DFT results

Calculations on Y2HfN3(10-12) surface [P-3m1, no. 164] with DFT-r2SCAN (remark: on (10−12), with the saddle 0.26 eV below the gas) yield an Ea(NH3(g) dissociative adsorption, r2SCAN) of 0.00 eV.
Calculations on La2MgRe3 [P63/mmc, no. 194] with DFT-r2SCAN yield a V/N of 20.7 Å^3/atom.
With r2SCAN+rVV10, we obtain for Ag2CdGeTe4 [I-4, no. 82] a V/N of 31.7 Å^3/atom.
With DFT-r2SCAN, we obtain for KWO3 [Pn-3, no. 201] a K0 of 111 GPa.
With r2SCAN+U, we obtain for alpha-Fe2O(PO4) a D_calc of 4.13 g/cc and an energy relative to competing phases of 1 meV/atom. In the lab, it shows a density of 4.18 g/cm³ (single crystal, direct density measurement).
Calculations on Hf2Zr5B4N4(10-14) surface [R3m, no. 160] with DFT-r2SCAN yield a surface energy per unit area of 2.50 J/m2.
With DFT-r2SCAN, we obtain for HfAl2(311) surface [Cmmm, no. 65] a surface energy per unit area of 1.66 J/m2.
With DFT-r2SCAN, we obtain for CaLaGe3 [Cmcm, no. 63] a V/N of 24.4 Å^3/atom.